Calculated properties

At the r²SCAN+rVV10 level, MoO₁₂Pr₆ in R3̄ shows a mass per unit volume of 6.42 g/cm^3 and a decomposition energy ΔE_d (compound minus competing phases) of 13 meV/atom.